Task: estimate the PBEsol ΔSCF on r²SCAN+rVV10 geometries result for a Cl atom (in ClMoO2; bonded to Mo, and to Ru of the surface) of the adsorbed product of the step MoO2Cl2 → MoO2Cl* + Cl* on Ru(0001) with one hcp-bound O atom per four top-layer Ru atoms (2×2 periodicity) (coverage 0.99 per nm²) (remark: not checked against measurements; the product may have lower forms).
Answer: Cl 2p3/2 core-level shift (CLS) from Cl bound to Mo in gas-phase MoO<sub>2</sub>Cl<sub>2</sub> after conversion to the vacuum scale by adding the adsorbate-free surface's work function -2.37 eV

Task: estimate the GGA-PBEsol result for a Ni<sub>Co</sub> center in fcc cobalt (remark: the same calculation in RPBE missed its lab check).
Answer: Ω<sub>rel</sub> -0.1 Å³, dE_f/dε for biaxial strain in the (111) plane, tension positive 2 meV/% and strain derivative of the defect formation energy under uniaxial tension along [100] 0 meV/%

Q: What does r²SCAN+rVV10 give for the reaction butanal → C4H8O* (in which the surface's O-Si bond parts) on amorphous SiO2 with 4.1 OH per nm² (1.45 nm² cell) (remark: one patch of a glass that a learned potential made; the slab has a lower form)?
A: The QTAIM charge of the reacting Si atom at the transition state is 3.34 e and the QTAIM charge of the reacting C atom at the transition state is 0.89 e.

Q: What does r²SCAN-D4//ωB97X-D3(BJ) give for the gas-phase dissociation ZnMe2(PH3) → ZnMe2 + PH3 (remark: not checked against measurements)?
A: The ΔE<sub>diss</sub>(0 K) is 0.09 eV.

Q: What does HSE06 on r²SCAN geometries give for an O atom (bonded to 3 In and 1 Zn; 3.21 Å from the defect) at an O vacancy holding one H (charge -1; as H on metal; the missing O was bonded to 3 In and 1 Ga; nearest metals Zn at 1.4 Å, In at 1.8 Å, In at 2.3 Å, Ga at 3.0 Å and Ga at 3.5 Å) in low-density a-InGaZnO<sub>4</sub> model with ρ = 5.53 g·cm⁻³ (remark: such values missed their lab check; a learned potential made the glass; metals trap two of the electrons, and in HSE06 such forms are almost never as stable as charge +1; includes a lasting rearrangement of the glass)?
A: The ¹⁷O quadrupole coupling constant (C_Q) is -1.85 MHz.

Task: estimate the HSE06 + Boltzmann transport with a constant mean free path result for rocksalt scandium phosphide (Fm-3m) (r2SCAN structure) (remark: not checked against measurements).
Answer: three-axis average of the transverse orbital MR at a field-mean free path product of 100 T nm 1.5 %, three-axis average of the transverse orbital MR at a field-mean free path product of 1000 T nm 85 %, three-axis-averaged longitudinal orbital magnetoresistance at Bλ = 100 T·nm 0.11 % and three-axis-averaged longitudinal orbital magnetoresistance at Bλ = 1000 T·nm 1.5 %

Task: estimate the scalar-relativistic LDA result for an isolated pair of neutral Pd and La atoms (lowest electronic state found, relative to the separate atoms) (remark: not checked against measurements).
Answer: interaction energy at a separation of 0.8 Å 678.0 eV, interaction energy at a separation of 0.9 Å 419.3 eV, interaction energy at a separation of 1 Å 255.7 eV, interaction energy at a separation of 1.1 Å 155.1 eV, interaction energy at a separation of 1.2 Å 93.93 eV and interaction energy at a separation of 1.3 Å 56.50 eV

Q: What does rev-vdW-DF2 give for the reaction Mo(EtCp)2* + O* → Mo(EtCp)* + cyclo[C(CH2CH3)(O)CHCHCHCH]* on Mo(110) (remark: the saddle is only one stage's, and another may be higher; a lower path, on which other bonds change too, may exist; DFT didn't follow the whole path)?
A: The TS Mo···C distance (bond cleavage) is 2.85 Å, the carbon-oxygen distance in the activated complex (bond being formed) is 1.49 Å, the imaginary frequency of the transition state (magnitude, rigid slab) is 92 1/cm, the total net Bader charge of the adsorbed species in the TS geometry is -1.59 e and the zero-point energy contribution to the forward activation barrier is 0.08 eV.

Q: What does transition-state theory on rev-vdW-DF2//r²SCAN+rVV10 give for diethyl disulfide adsorbed on amorphous HfO<sub>2</sub> surface bearing 6.7 OH groups per nm² (1.19 nm² cell) (remark: not checked against measurements; one patch of a glass that a learned potential made)?
A: The Arrhenius activation energy of molecular desorption at 250 °C is 0.97 eV, the log10 k<sub>des</sub> (k<sub>des</sub> in s⁻¹) for desorption of the intact molecule at 150 °C is 5.7, the log10 k<sub>des</sub> (k<sub>des</sub> in s⁻¹) for desorption of the intact molecule at 250 °C is 7.9, the log10 k<sub>des</sub> (k<sub>des</sub> in s⁻¹) for desorption of the intact molecule at 350 °C is 9.4 and the log10 k<sub>des</sub> (k<sub>des</sub> in s⁻¹) for desorption of the intact molecule at 450 °C is 10.5.

Task: estimate the r²SCAN+rVV10 result for an unsupported 8-cation-layer (011) slab cleaved from ferroelectric o-Hf<sub>0.5</sub>Zr<sub>0.5</sub>O<sub>2</sub> (Pca21) (polar axis c, Hf and Zr in alternate planes, with 1 NH3 taken up on each face per 37 Å² cell) (remark: not checked against measurements; it may have no barrier to the lower form; sensitive to the arrangement of H; only metastable).
Answer: vacuum level step across the film (positive-polarization side minus negative-polarization side) -2.07 eV

Q: What does r²SCAN on r²SCAN+rVV10 geometries give for a surface Zr atom (bonded to 6 O, and to O of the adsorbate; 1.7 Å below the adsorbate-free surface's top heavy atom) beside reacted CF3COOH (split into C2F3O2 (on Zr) and H (on O)) on monoclinic ZrO<sub>2</sub>(-111) hydroxylated to 4.5 bridged OH groups/nm² (coverage 0.75 per nm²) (remark: other products may be lower)?
A: The Bader charge on Zr in the ground state is 2.66 e and the final-state Bader charge of Zr, including the core-hole charge is 2.71 e.

Q: What does RPBE//rev-vdW-DF2 give for the reaction CO* → C* + O* on Si-terminated hexagonal MoSi2(10-11)?
A: The activation energy from the adsorbed reactant is 1.46 eV and the apparent activation barrier, referenced to the gas-phase reactant is 0.50 eV.

Task: estimate the transition-state theory on HSE06-D3(BJ)//r²SCAN+rVV10 result for Hf(NO3)4 adsorbed on amorphous Si<sub>3</sub>N<sub>4</sub> surface with 4.3 NH<sub>2</sub> nm⁻² and 4.3 NH nm⁻² (1.16 nm² cell) (remark: not checked against measurements; one patch of a glass that a learned potential made; the slab has a lower form).
Answer: Arrhenius activation energy of molecular desorption at 250 °C 1.73 eV, log10 k<sub>des</sub> (k<sub>des</sub> in s⁻¹) for desorption of the intact molecule at 150 °C -1.0, log10 k<sub>des</sub> (k<sub>des</sub> in s⁻¹) for desorption of the intact molecule at 250 °C 3.0, log10 k<sub>des</sub> (k<sub>des</sub> in s⁻¹) for desorption of the intact molecule at 350 °C 5.7 and log10 k<sub>des</sub> (k<sub>des</sub> in s⁻¹) for desorption of the intact molecule at 450 °C 7.6

Q: What does RPBE give for Al-doped Σ5 (001) twist grain boundary in fcc Rh (one solute atom per 0.72 nm²) (remark: only its sign in r2SCAN was checked against measurements)?
A: The Rice-Wang strengthening energy per solute atom (positive = strengthening, negative = embrittling), solute left at its as-cleaved site is 0.09 eV.

Task: estimate the r²SCAN result for a Nb<sub>Si</sub> center in zincblende Si<sub>0.5</sub>Ge<sub>0.5</sub> (an ordered alloy, net spin 0 μB at charge +1 and 1 μB at charge 0) (remark: one vibration describes it poorly; one charge would lose its carrier to a band; such barriers missed their lab check, and real ones can be far lower).
Answer: classical hole trapping barrier from configuration-coordinate potential energy curves, defect charge 0 before capture 0.30 eV

Q: What does r²SCAN give for Ru-substituting Cl at the [001] symmetric tilt Σ5 (210) grain boundary in CsCl-type RuAl (substituting for Ru 0.2 Å from the boundary plane, one solute atom per 1.19 nm²) (remark: not checked against measurements)?
A: The segregation energy E<sub>seg</sub> (zero: solute substituting in bulk RuAl, negative: bound) is -0.22 eV.